* BaSrCu2O4 (Amm2): r2SCAN+U volume 15.4 Å³/atom
* CeFe2H6 (P6/mmm): r²SCAN volume 8.5 Å³/atom
* Na2TlNpBr6 (#146): r2SCAN+U volume 34.5 Å³/atom
* AcAgMgTe3 (P21/m): r2SCAN+rVV10 volume 30.1 Å³/atom